{"compound": "amorphous In-Ga-Zn oxide (In:Ga:Zn = 2:1:2)", "system": "O atom (bonded to 1 In, 1 Ga and 2 Zn; 3.52 Å from the defect) at interstitial H (charge -1; as a hydroxyl; nearest metals In at 2.6 Å, In at 2.6 Å, Zn at 2.8 Å, In at 2.9 Å and Zn at 3.1 Å)", "method": "HSE06 on r2SCAN geometries", "remark": "such values missed their lab check; a learned potential made the glass; it may ionize in a larger cell; metals trap two of the electrons, and in HSE06 such forms are almost never as stable as charge +1", "C_Q(¹⁷O) [MHz]": -3.50}
{"compound": "GaP", "system": "vacancy–H defect pair (V_{P}–Hᵢ), charge -1, spin 1/2, about Cs symmetry, nucleus: P with 4 Ga at 2.35 to 2.42 Å, 5.78 Å from the atom with the most spin, mean of 2 alike", "method": "DD-PBE0 on HSE06 geometries", "net spin within the atom's Voronoi cell [electrons]": 0.028}
{"compound": "TiSi₂", "space_group": "Fddd", "system": "vacancy-assisted Ir migration, starting from an Ir_Si–V_Si pair, whose minimum-energy arrangement puts Ir on the Ti sublattice, with a < b < c", "method": "PBEsol on r2SCAN geometries", "remark": "the same calculation in r2SCAN missed its lab check", "activation energy of diffusion at a fixed vacancy concentration [eV]": 0.16}
{"compound": "H_i defect in amorphous In-Ga-Zn oxide, cation ratio In:Ga:Zn = 1:2:1", "system": "171-atom supercell, sample 4, EF at the CBM, referenced to ½H₂", "method": "hybrid DFT (HSE06)", "remark": "a learned potential made the glass; not checked against measurements", "minimum formation energy across sites in the -1 charge state (O–H configuration with two electrons trapped nearby) [eV]": 0.30}
{"compound": "CH₃OH* dissociation into CH₃* and OH* on Mo(110) with 2.7 preadsorbed CH₂CHCH₂ per nm²", "system": "slab cell with a surface area of 1.12 nm²", "method": "rev-vdW-DF2", "remark": "not checked against measurements", "energy change of the surface reaction, each species adsorbed on its own [eV]": -1.73}
{"compound": "rutile SnO2", "space_group": "P42/mnm", "system": "Nb on Sn's site next to Zn on Sn's site, in its lowest form at each charge", "method": "hybrid DFT (HSE06)", "remark": "not checked against measurements", "Ω_rel at q = 0 [Å^3]": 0.4}
{"compound": "4-atom Co nanocluster on a bare rutile TiO₂(110) support", "system": "best structure from the search, no reaction with the substrate", "method": "rev-vdW-DF2", "remark": "the same calculation in r2SCAN+rVV10 missed its lab check; another search's cluster is lower in this method; depends on the slab's thickness", "E_f/atom, referenced to the bulk metal [eV]": 1.80, "binding energy per atom relative to free atoms (positive = bound) [eV]": 3.37}
{"compound": "Al₂O₃ film on the Al₀.₂₅Ga₀.₇₅N(0001) substrate", "system": "O vacancy (charge +1; spin moment 1 μB; 3.0 Å into the amorphous Al2O3 from the interface at the Ga face (0001) of Al0.25Ga0.75N; nearest its centre are Al at 2.0 Å, Al at 2.2 Å and O at 2.2 Å) in a stack", "method": "PBEsol on HSE06 geometries", "remark": "atoms' shifts narrowly missed their lab check; one small model of the interface; the glass has partly ordered", "defect-induced initial-state Al 2p core-level shift for one atom 2.0 Å from the defect center [eV]": 0.52, "defect-induced initial-state Al 2p core-level shift for one atom 2.2 Å from the defect center [eV]": 0.39, "defect-induced initial-state O 1s core-level shift for one atom 2.2 Å from the defect center [eV]": 0.18, "defect-induced initial-state Al 2p core-level shift for one atom 2.3 Å from the defect center [eV]": 0.42, "defect-induced initial-state Al 2p core-level shift for one atom 2.4 Å from the defect center [eV]": 0.42, "initial-state contribution to the defect-induced O 1s binding-energy shift ΔEB, averaged over 3 atoms at a distance of 2.5 Å from the defect center [eV]": 0.76}
{"compound": "Ta5N6", "space_group": "P63/mcm", "system": "interstitial La", "method": "DFT (r2SCAN)", "partial charge on lanthanum from Bader analysis [e]": 1.58, "magnetic moment on the La atom [Bohr magnetons]": 0, "relaxation volume [Å^3]": 20.8, "shortest La-N interatomic distance [angstrom]": 2.36}
{"compound": "GeSe₂ with an amorphous structure", "system": "one H2 molecule, at one supercell's bottleneck, with a closest H–Se contact of 2.72 Å and its centre 2.21 Å from the nearest atom of the empty host", "method": "transition-state theory on r2SCAN+rVV10", "remark": "not checked against measurements; a learned potential made the glass; uncertain by an order of magnitude or more; a real film may be far more permeable", "log10 of that cell's dilute-gas permeability in mol/(m s Pa) at 25 °C": -19.0, "log10 of that cell's dilute-gas permeability in mol/(m s Pa) at 200 °C": -16.5, "log10 of that cell's dilute-gas permeability in mol/(m s Pa) at 400 °C": -15.2}
{"compound": "the product complex of the gas-phase ligand exchange MoCp2Cl2 + Si2H6 → MoHCp2Cl + SiH3SiH2Cl", "system": "singlet", "method": "r2SCAN-D4//ωB97X-D3(BJ)", "remark": "not checked against measurements", "relative enthalpy at 298 K (vs. separated reactants) [kJ mol⁻¹]": -61.5}
{"compound": "GaAs", "system": "B–vacancy defect pair (B_{Ga}–V_{Ga}), charge -1, spin 1, about Cs symmetry, nucleus: As with 3 Ga at 2.44 to 2.46 Å, 3.78 Å from the atom with the most spin, mean of 2 alike", "method": "hybrid DFT (HSE06)", "remark": "the isotropic part lacks core polarization; in a test radical the isotropic part was over 25% off the all-electron value", "⁷⁵As A-tensor principal value closest to zero [MHz]": 165, "arsenic-75 hyperfine tensor eigenvalue with the middle absolute value [MHz]": 169, "⁷⁵As hyperfine principal component Azz (largest in magnitude) [MHz]": 347}
{"compound": "Nb", "space_group": "Im3̄m", "system": "migration of the Li interstitial", "method": "DFT (r2SCAN)", "remark": "not checked against measurements", "solution energy at the highest saddle point, relative to bulk Li [eV]": 3.36}
{"compound": "amorphous In-Ga-Zn-O (In:Ga:Zn = 2:3:1)", "system": "O atom (neighbours Ga at 1.85 Å (which has 4 O), Ga at 1.88 Å (5 O), In at 2.14 Å (5 O)), quenched structure 2 without defects, reorganized into a lower-energy form, spectrum broadened by 1 eV, energy scale aligned using the measured ZnO peak", "method": "LAK with a full core hole on r2SCAN geometries", "remark": "such values missed their lab check; a learned potential made the glass", "O K-edge absorption threshold (taken at a cross-section of 0.25 Mb) [eV]": 532.06, "center of gravity of the O K-edge absorption from 528 to 548 eV [eV]": 538.93, "O K-edge XAS peak position (1st of 3 peaks) [eV]": 533.9, "O K-edge XAS peak position (peak 2 of 3) [eV]": 539.0, "energy position of peak 3 of 3 in the O K-edge absorption spectrum [eV]": 546.8}
{"compound": "amorphous Ga2O3", "system": "reaction Ga-O + H2S → Ga-SH + H-O of one molecule with one Ga-O bond, at one 1.85 Å bond picked as typical, with the attacked Ga bonded to 5 O, and the leaving O to 2 Ga at an angle of 126° to the bond", "method": "PBE0-D3(BJ) on r2SCAN+rVV10 geometries", "remark": "a learned potential made the glass", "calculated zone-centre energy gap of the cell prior to the molecule's arrival [eV]": 4.52, "calculated zone-centre energy gap of the cell before the neighbouring molecule reacts [eV]": 4.31}
{"compound": "antipolar orthorhombic (Pbca) ZrO2", "system": "clamped to the polar phase's (101) plane at -1% biaxial strain, in its own lowest orientation", "method": "r2SCAN+rVV10", "unit-cell volume per cation site [Å^3]": 33.39, "in-plane film stress, averaged over the two in-plane directions (tensile > 0) [GPa]": -2.7}